DFT results

formula, symmetry, case, theory, remark, result
Ga7AlSe5S3, P3m1, -, LDA, -, computed largest E_g near the Fermi energy 1.063 eV; computed highest occupied to lowest unoccupied eigenvalue gap 1.063 eV
AgCdAlTe3, Cm, "(010) surface, 4.4 Å film", HSE06, -, computed band gap 2.79 eV
Sr4GeS5, I4, "neutral sulfur antisite on the germanium site (S_Ge), relative to the pure elements, supercell of 40 atoms", PET-MAD-S 1.6 (machine-learned potential), -, formation energy 2.05 eV
TiV5, C2/m, -, PBEsol, -, density of states within about 0.2 eV of the Fermi energy 1.730 states/eV per atom
NiSn2, Pnma, -, PET-OMat-S (machine-learned potential), -, average volume per atom 20.6 A^3/atom
Mg3RhCu2In3, P-62m, "(10-10) facet, 13.1 Å slab", HISS, doubtful: it includes the strain energy of another functional's geometry, γ_surf 0.89 J m-2
Mn2Fe5Co, I4mm, -, MEAM (force field), -, shear modulus (VRH average) 71.92 GPa; E_Hill 189.2 GPa; C11 289.8 GPa; C12 75.53 GPa; C13 143.6 GPa; C33 231.7 GPa
TiFeAs, P-62m, -, HSE06, -, computed band gap 0.00 eV
Cd4SSe3, P3m1, "Ga substituting for Cd (site 3 of 8), 1 in 24", r²SCAN, -, "lattice parameter along the a axis 4.293 Å; length of lattice vector c 27.99 Å; doped-site bond distance d_avg, averaged over the 4 nearest neighbours 2.500 Å; relative variation of the volume per atom -0.166 %"
pyrite-type SiN2, -, "(001) facet, 8.9 Å slab", r²SCAN, -, ionization potential (IP) 6.11 eV
CoNi6Sb, P4/mmm, -, r²SCAN, -, lattice parameter along the a axis 3.605 Å; length of lattice vector c 7.169 Å; density ρ 9.497 g/cc; average nearest-neighbor distance ⟨d_NN⟩ 2.486 Å; average distance between Ni and its 12 nearest neighbours 2.545 Å
MgY3C, Pm-3m, -, r²SCAN+SOC, -, density of states within about 0.4 eV of the Fermi energy 0.912 states/eV per atom
PbGeI4, C2/m, "freestanding sheet, 3-layer", HSE06, -, effective mass of electrons 0.24 mₑ
BiSb3S2Se4, Pm, -, HSE06+D3(BJ), doubtful: it includes the strain energy of another functional's geometry, enthalpy of mixing ΔH_mix from the R3m end members Sb2SSe2 and Bi2SSe2 0.503 meV per atom
YCu4Ga6, P-6m2, -, PBEsol, -, E_f -0.26 eV per atom
CdPo, F-43m, "(110) surface, 9.5 Å film", HSE06, -, CBM depth below vacuum 3.95 eV
LaYGa2Al2, P-3m1, "neutral missing aluminum atom (v_Al), relative to the pure elements, supercell of 24 atoms", r²SCAN, -, formation energy 1.76 eV
MnPdTe4, -, "(010)-oriented slab, thickness ≈ 8 Å, indexed as {11-20} in the underlying hexagonal cell, Ni substituted for the outermost Mn", r²SCAN, doubtful, density of states within about 0.2 eV of the Fermi energy 0.519 states/eV per atom
Cs2BaCd2Te4, C2/m, -, HSE12, -, computed smallest valence-to-conduction band gap at the same k-point 2.541 eV
Ca3Pd, Pnma, "(010) facet, 9.6 Å slab", r²SCAN, -, γ_surf 0.54 J m-2
Hf3ZrBi2As2, P3m1, "(11-20) facet, 3.9 Å slab", r²SCAN, -, average nearest-neighbor distance ⟨d_NN⟩ 2.702 Å; distance between the top and bottom atomic planes of the slab 3.503 Å; minimum interatomic distance 2.610 Å
MgCd2O3, Cc, -, HSE06, -, computed band gap 2.01 eV
YGa2Sb, P4/mmm, "As substituting for Sb, 1 in 8", LDA, doubtful: it includes the strain energy of another functional's geometry, ΔE_sub -0.20 eV
CdHgZn3Se5, Imm2, -, PBEsol, without LO-TO splitting, ω_max(Γ) 227 cm^-1